Computed values

ordered In0.5Al0.5As0.5Sb0.5 (#25) by LDA → calculated energy band gap 0.00 eV
PtAgCuAl (#47), -1% uniaxial strain along [010] by optB88-vdW → mean atomic volume 15.0 Å³/atom
Sn3Se2S4 (#2) by r²SCAN+D3(BJ) → cell length a 6.431 Å, lattice parameter b 6.431 Å, unit cell dimension c 7.089 Å, volumetric mass density 4.912 g/cm³, mean nearest-neighbour (NN) spacing 2.594 Å
ZrCoGeSi (Pm) by PW91 → electronic DOS in a window of about ±0.2 eV centered on the Fermi energy 0.535 states/eV per atom